DFT results

r²SCAN run on V4GeC2 in R-3m finished: ρλ product along the least favorable axis = 20.0 ×10⁻¹⁶ Ω m², spin polarization of the current = -15 %
r²SCAN run on FeNi6Ag in P4/mmm finished: number of electrons in occupied 3d states per Fe atom = 6.6, occupied Fe 3d band center relative to the Fermi level = -3.54 eV, number of electrons in occupied 3d states per Ni atom = 8.8, occupied Ni 3d band center relative to the Fermi level = -2.07 eV, number of electrons in occupied 4d states per Ag atom = 9.8, occupied Ag 4d band center relative to the Fermi level = -5.46 eV
r²SCAN run on CaLaMg2Co in P4/mmm finished: d_NN(La–Co) = 2.48 angstrom, d_NN(Mg–Co) = 2.62 angstrom, d_NN(Ca–Mg) = 3.61 angstrom
r²SCAN run on FeCo4Ni4 in I4/mmm finished: Fe 3d PDOS at E_F (states/eV/Fe atom) = 0.56, Co 3d PDOS at E_F (states/eV/Co atom) = 0.92, Ni 3d PDOS at E_F (states/eV/Ni atom) = 0.91
r²SCAN run on CaCu2ZnSi in Imm2 finished: number of electrons in occupied 3d states per Cu atom = 9.8, occupied Cu 3d band center relative to the Fermi level = -3.20 eV, number of electrons in occupied 3d states per Zn atom = 10, occupied Zn 3d band center relative to the Fermi level = -7.51 eV, number of electrons in occupied 3p states per Si atom = 3.9, occupied Si 3p band center relative to the Fermi level = -2.92 eV
r2SCAN+U run on Ba7CuFe6F34 in C2/m finished: E_hull = 0.0 meV/atom, theoretical density = 4.58 g/cm³
r²SCAN run on CrZn8 in I4/mmm finished: imaginary part of the interband dielectric function at 0.5 eV = 55, imaginary part of the interband dielectric function at 0.75 eV = 53, imaginary part of the interband dielectric function at 1 eV = 60, imaginary part of the interband dielectric function at 1.25 eV = 53, imaginary part of the interband dielectric function at 1.5 eV = 42, imaginary part of the interband dielectric function at 2 eV = 25
r²SCAN run on ordered AgTe0.5Se1.5 in Immm finished: imaginary part of the interband dielectric function at 0.5 eV = 38, imaginary part of the interband dielectric function at 0.75 eV = 37, imaginary part of the interband dielectric function at 1 eV = 28, imaginary part of the interband dielectric function at 1.25 eV = 29, imaginary part of the interband dielectric function at 1.5 eV = 29, imaginary part of the interband dielectric function at 2 eV = 32